First-principles data

Calculations on the neutral O interstitial (O_i) in AgHg2InS4 (space group I-42m) (32-atom cell) with r²SCAN yield a maximum host-atom displacement of 0.600 Å.
Calculations on Sc2ZrNiCu2AlGa2 (space group Amm2) with r²SCAN yield a cell volume per atom of 16.1 Å³/atom.
With GGA-PBEsol, we obtain for CaAlSiN3 (space group P21) a cell volume per atom of 11.7 Å³/atom.
With GGA-PBEsol, we obtain for a (100)-oriented slab of CuGa2AsTe2 (about 10 Å thick (on the ordered crystal's own axes), with Sb for the outermost As) a work function Φ of 4.08 eV.
Calculations on neutral antisite Te on the Br sublattice (Te_Br) in Sr2TeBr2 (space group R-3m) (35-atom cell) with r²SCAN+D3(BJ) yield an average displacement of first-nearest-neighbor atoms away from the defect site of 0.116 Å and a maximum host-atom displacement of 0.130 Å.
With HSE, we obtain for the (11-20) surface of IrCo2 (space group P-6m2) (3.9 Å film) (remark: not the ground state) a work function Φ of 4.49 eV.
With HSEsol+SOC, we obtain for the (100) surface of CsTiSeS2 (space group P-1) (16.1 Å film) a calculated Eg (direct) of 1.844 eV.
With GGA-PBEsol, we obtain for the (100) surface of RhPt3 (space group I4/mmm) (5.8 Å film) a surface formation energy of 2.38 J/m^2.
With r²SCAN+rVV10, we obtain for TaSn3Te4S2Se2 (space group Pm) a cell volume per atom of 28.6 Å³/atom.
Calculations on a Mn atom occupying a Co lattice site (Mn_Co) in La5Co2Sn (space group Fmmm) (1 in 8) with HSE yield a DOS within ~0.4 eV of EF of 0.744 states/eV per atom, a spin polarization around the Fermi energy of -8.23 %, a total spin moment per cell of 6.288 Bohr magnetons and a maximum spin magnetic moment on a single atom of 3.768 Bohr magnetons.
Calculations on the (11-20) surface of CoOsF6 (space group R-3) (5.2 Å film) with GGA-PBEsol yield a maximum spin magnetic moment on a single atom of 2.611 Bohr magnetons.
With r²SCAN, we obtain for a neutral C self-interstitial (C_i) in ZrCoC (space group P-62m) (27-atom cell, from the pure elements) a defect formation energy of 0.15 eV.
With r²SCAN, we obtain for the (101) surface of Pt4NiAg (space group P4/mmm) (8.0 Å film) a total magnetic moment per atom of 0.34 Bohr magnetons per atom.
Calculations on the (010) surface of Ga3NP2 (space group Imm2) (16.4 Å film) with PBEsol+D3(BJ) yield a valence band maximum below the vacuum level of 5.20 eV.
With GGA-PBEsol, we obtain for the (11-20) surface of Li2NbVSe4 (space group P-6m2) (8.6 Å film) (remark: doubtful) a maximum spin magnetic moment on a single atom of 0.810 Bohr magnetons.
Calculations on a Cl atom occupying an O lattice site (Cl_O) in LiBi3O4At2 (space group C2) (1 in 12) with r²SCAN yield a cell parameter a of 5.764 Å, a cell parameter along the b axis of 13.82 Å, a c-axis lattice parameter of 5.804 Å, an average nearest-neighbor distance at the 4-coordinate dopant site of 2.730 Å and a volumetric strain based on volume per atom of 5.760 %.